Calculated properties

DFT-PBEsol run on Y2NP (space group R-3m), +1.6% [1-100] uniaxial strain, lateral dimensions fixed finished: DOS near EF (about ±0.2 eV) = 0.130 states/eV per atom, E(ε) − E(0) = 2.610 meV/atom, longitudinal stress in uniaxial tension (+) or compression (−) = 2.964 GPa